First-principles data

Crystal, Space group, Case, Theory, Remark, Isotropic ²⁹Si hyperfine coupling a [MHz], Axial ²⁹Si hyperfine coupling b (A∥ = a + 2b) [MHz]
Si, -, "titanium interstitial defect, charge +1, spin 3/2, about Td symmetry, nucleus: Si with 4 Si at 2.33 to 2.36 Å, 4.8 Å from the atom with the most spin, mean of 4 alike", r²SCAN on HSE06 geometries, the isotropic part lacks core polarization, -9.10, -0.27
beta-Si3N4, -, "silicon on the nitrogen site adjacent to a nitrogen vacancy, charge +1, spin 1/2, on the N site with 3 Si at a mean 1.73 Å and the N site with 3 Si at a mean 1.74 Å, about C1 symmetry, nucleus: Si with 4 N at 1.72 to 1.74 Å, 5.93 Å from the atom with the most spin", PBEsol on HSE06 geometries, the isotropic part lacks core polarization, -23.0, -1.88
4H-SiC, P63mc, "carbon vacancy adjacent to a hydrogen interstitial defect, 4H polytype, charge 0, spin 1/2, on the quasi-cubic site of C, about Cs symmetry, nucleus: Si with 4 C at 1.88 to 1.91 Å, 6.25 Å from the atom with the most spin", PBEsol on HSE06 geometries, the isotropic part lacks core polarization, -16.0, -1.99